crystal  case  method  remark  result
amorphous SiO2 with 4.1 OH per nm²  reaction O-H* + SiH(NMe2)3 → O-SiH(NMe2)2* + HNMe2 (SiH(NMe2)3 = tris(dimethylamino)silane) at a full inhibitor layer of (dimethylamino)trimethylsilane (bound by SiMe3(NMe2) + H* → SiC3H9* + C2H7N; 2.8 per nm²), less one molecule per cell,, 1.45 nm² cell  optB88-vdW//r²SCAN+rVV10  not checked against measurements; one patch of a glass that a learned potential made; the by-product is still bonded; the slab has a lower form  reaction energy to the intermediate prior to byproduct loss, referenced to infinitely separated reactants -0.24 eV
Cu2O(100) with 5.6 bridging OH per nm² (a model of copper's native oxide)  reaction O-H* + Hf(NMe2)4 → O-Hf(NMe2)3* + HNMe2 (Hf(NMe2)4 = tetrakis(dimethylamido)hafnium) at a full inhibitor layer of bis(dimethylamino)dimethylsilane (bound by SiMe2(NMe2)2 + H* → SiC4H12N* + C2H7N; 1.4 per nm²), less one molecule per cell,, 1.43 nm² cell, gas at 10 Pa  transition-state theory on r²SCAN+rVV10  not checked against measurements; the separated products may be too high; with estimated vibrations  E$_{a}$ for desorption of the gaseous product (Arrhenius, 250 °C) 0.47 eV; log10 of the prefactor of desorption of the gaseous product in s⁻¹ at 250 °C 16.8; 250 °C desorption rate constant of the gaseous product, as log10(k/s⁻¹) 12.3
gaseous ZnCl2  name: zinc dichloride  binary-encounter-Bethe (BEB) theory on Hartree-Fock orbitals with an ωB97M-V threshold  not checked against measurements  total electron-impact ionization cross section at the peak 8.82 Å²; position of the maximum in the electron ionisation cross-section 74 eV
O vacancy holding one H in amorphous Ga-Zn oxide (Ga:Zn = 2:1)  site-averaged value  DD-PBE0  a learned potential made the glass; not checked against measurements  insertion energy per H into the vacancy from H$_{2}$ gas, empty charge state 0, filled charge state +1, E$_{F}$ = CBM (negative means favourable) 0.62 eV; insertion energy per H into the vacancy from H$_{2}$ gas, empty charge state +2, filled charge state +1, E$_{F}$ = CBM (negative means favourable) -1.50 eV